Compound  Theory  Closest N(ads)–Si(surf) contact [Å]  Closest N(ads)–Co(surf) contact [Å]  Intramolecular C–C bond length of the adsorbed species [Å]  Internal C-N bond length of the adsorbate [Å]
CH3C(CH3)N adsorbed on Si-terminated CoSi2(111)  rev-vdW-DF2  1.77  1.94  1.50  1.29